{"compound": "V2AlN", "space_group": "R-3m", "system": "neutral N self-interstitial (N_{i}), 28-atom cell", "method": "vdW-DF2", "average DOS within approximately ±0.4 eV of the Fermi level [states/eV per atom]": 0.822}
{"compound": "IrPd2Te6", "space_group": "P-31m", "system": "neutral Te vacancy defect (VTe), 27-atom cell", "method": "r2SCAN+SOC", "average DOS within approximately ±0.4 eV of the Fermi level [states/eV per atom]": 0.424}
{"compound": "Ga3Al2PAs4", "space_group": "P1", "system": "S-for-As substitution (SAs) (site 4 of 4), 1 in 12", "method": "r2SCAN", "cell length a [angstrom]": 3.967, "b lattice parameter [angstrom]": 5.635, "unit-cell edge length c [angstrom]": 10.54, "⟨d⟩ from the doped site to its 4 NNs [angstrom]": 2.473, "ΔV/V (per-atom volumes) [%]": -0.057}
{"compound": "wolframite indium orthoniobate", "system": "Ga-for-Nb substitution (GaNb), 1 in 4", "method": "AM05", "remark": "doubtful: it includes the strain energy of another functional's geometry", "energy of substitution [eV]": 7.25}